First-principles data

aqueous equilibrium [Co(SO4)(H2O)5] + SO4²⁻ ⇌ [Co(SO4)2(H2O)4]²⁻ + H2O, ligand, in any protonation state: sulfate by ωB97M-V/C-PCM//B3LYP-D4 with no outer waters (remark: the same calculation in ωB97M-V/SMD missed its lab check) => log10 of the stability constant at 25 °C 11.7
reaction [Ti(H₂O)₆]³⁺ + F⁻ ⇌ [TiF(H₂O)₅]²⁺ + H₂O in aqueous solution by ωB97M-V/SMD//B3LYP-D4 with no outer waters (remark: this method missed its lab check; the method's mean absolute error on like measurements is 8.1 log units) => log10 of the stability constant at 25 °C 28.0, standard free energy of reaction (ΔG°_r, 25 °C) -159.6 kJ/mol
reaction [Cr(H₂O)₆]³⁺ + C₅H₇O₂⁻ ⇌ [Cr(C₅H₇O₂)(H₂O)₄]²⁺ + 2 H₂O in aqueous solution, ligand, in any protonation state: acetylacetonate by ωB97M-V/SMD//B3LYP-D4 with 12 explicit outer waters (remark: this method missed its lab check; the method's mean absolute error on like measurements is 1.8 log units) => log10 of the stability constant at 25 °C 14.3, standard free energy of reaction (ΔG°_r, 25 °C) -81.8 kJ/mol
reaction of [Cr(NH₃)₃(H₂O)₃]³⁺ with NH₃ in water to yield [Cr(NH₃)₄(H₂O)₂]³⁺ and H₂O by PBE0-D3(BJ)/SMD//B3LYP-D4 with 12 explicit outer waters (remark: the same calculation in ωB97M-V/SMD missed its lab check; the method's mean absolute error on like measurements is 2.2 log units) => log10 of the stability constant at 25 °C 3.8
reaction [Mn(H₂O)₆]²⁺ + C₂H₃N₃ ⇌ [Mn(C₂H₃N₃)(H₂O)₅]²⁺ + H₂O in aqueous solution, ligand, in any protonation state: 1,2,4-triazole by r²SCAN-D4/SMD//B3LYP-D4 with no outer waters (remark: the same calculation in ωB97M-V/SMD missed its lab check; the method's mean absolute error on like measurements is 8.8 log units) => log10 of the stability constant at 25 °C -0.2
reaction [Co(C₂H₃N₃)(H₂O)₅]²⁺ + C₂H₃N₃ ⇌ [Co(C₂H₃N₃)₂(H₂O)₄]²⁺ + H₂O in aqueous solution, ligand, in any protonation state: 1,2,4-triazole by ωB97M-V/SMD//B3LYP-D4 with no outer waters (remark: this method missed its lab check; the method's mean absolute error on like measurements is 8.1 log units) => log10 of the stability constant at 25 °C -0.6, standard free energy of reaction (ΔG°_r, 25 °C) 3.6 kJ/mol
formation of [Ag(NO₃)(H₂O)₃] and 2 H₂O from [Ag(H₂O)₅]⁺ and NO₃⁻ in aqueous solution, ligand, in any protonation state: nitrate by LC-ωPBE-D3(BJ)/SMD//B3LYP-D4 with no outer waters (remark: the same calculation in ωB97M-V/SMD missed its lab check; the method's mean absolute error on like measurements is 8.8 log units; a structure keeps a stray imaginary mode) => log10 of the stability constant at 25 °C 1.7
the aqueous equilibrium [In(C2O4)(H2O)4]⁺ + C2O4²⁻ ⇌ [In(C2O4)2(H2O)2]⁻ + 2 H2O, ligand, in any protonation state: oxalate by ωB97M-V/SMD//B3LYP-D4 with no outer waters (remark: this method missed its lab check; the method's mean absolute error on like measurements is 8.1 log units) => log10 of the stability constant at 25 °C 17.5, standard free energy of reaction (ΔG°_r, 25 °C) -100.0 kJ/mol
displacement of one H₂O from [Cu(C₂H₃N₃)(OH)] by C₂H₂N₃⁻ to yield [Cu(C₂H₂N₃)₂]⁻ in water, ligand, in any protonation state: 1,2,4-triazole by DLPNO-CCSD(T)/CBS//B3LYP-D4 plus ωB97M-V/SMD solvation with no outer waters (remark: the same calculation in ωB97M-V/SMD missed its lab check; the method's mean absolute error on like measurements is 9.5 log units) => log10 of the stability constant at 25 °C 11.2
the aqueous equilibrium [CeF(H2O)7]³⁺ + F⁻ ⇌ [CeF2(H2O)6]²⁺ + H2O by PBE0-D3(BJ)/SMD//B3LYP-D4 with no outer waters (remark: the same calculation in ωB97M-V/SMD missed its lab check; the method's mean absolute error on like measurements is 8.8 log units) => log10 of the stability constant at 25 °C 27.2
the aqueous equilibrium [Fe(H2O)6]²⁺ + C6H5N3 ⇌ [Fe(C6H5N3)(H2O)5]²⁺ + H2O, ligand, in any protonation state: benzotriazole by ωB97M-V/SMD//B3LYP-D4 with 12 explicit outer waters (remark: this method missed its lab check; the method's mean absolute error on like measurements is 1.8 log units) => log10 of the stability constant at 25 °C 0.7, standard free energy of reaction (ΔG°_r, 25 °C) -4.1 kJ/mol
aqueous-phase conversion of [Ru(H₂O)₆]³⁺ to [Ru(HCO₃)(OH)(H₂O)₄]⁺ by uptake of CO₃²⁻ and loss of H₂O, ligand, in any protonation state: carbonate by ωB97M-V/SMD//B3LYP-D4 with 12 explicit outer waters (remark: this method missed its lab check; the method's mean absolute error on like measurements is 1.8 log units) => log10 of the stability constant at 25 °C 14.1, standard free energy of reaction (ΔG°_r, 25 °C) -80.5 kJ/mol
reaction [Pb(H₂O)₆]²⁺ + H₂PO₄⁻ ⇌ [Pb(H₂PO₄)(H₂O)₄]⁺ + 2 H₂O in aqueous solution, ligand, in any protonation state: phosphate by ωB97M-V/SMD//B3LYP-D4 with 12 explicit outer waters (remark: this method missed its lab check; the method's mean absolute error on like measurements is 1.8 log units) => log10 of the stability constant at 25 °C 1.9, standard free energy of reaction (ΔG°_r, 25 °C) -11.1 kJ/mol
aqueous ligand substitution [Fe(C₂H₉N₂)(OH)(H₂O)₄]³⁺ + C₂H₈N₂ → [Fe(C₂H₈N₂)₂(H₂O)₂]³⁺ + 3 H₂O, ligand, in any protonation state: ethylenediamine by PBE0-D3(BJ)/SMD//B3LYP-D4 with no outer waters (remark: the same calculation in ωB97M-V/SMD missed its lab check; the method's mean absolute error on like measurements is 8.8 log units) => log10 of the stability constant at 25 °C 6.5
ligand exchange [Zn(H₂O)₆]²⁺ + C₂O₄²⁻ ⇄ [Zn(C₂O₄)(H₂O)₄]⁰ + 2 H₂O in aqueous medium, ligand, in any protonation state: oxalate by PBE0-D3(BJ)/SMD//B3LYP-D4 with 12 explicit outer waters (remark: the same calculation in ωB97M-V/SMD missed its lab check; the method's mean absolute error on like measurements is 2.2 log units) => log10 of the stability constant at 25 °C 6.7
reaction [Ru(H₂O)₆]³⁺ + C₆H₁₂NO₄⁻ ⇌ [Ru(C₆H₁₂NO₄)(H₂O)₂]²⁺ + 4 H₂O in aqueous solution, ligand, in any protonation state: bicinate by PBE0-D3(BJ)/SMD//B3LYP-D4 with no outer waters (remark: the same calculation in ωB97M-V/SMD missed its lab check; the method's mean absolute error on like measurements is 8.8 log units) => log10 of the stability constant at 25 °C 33.0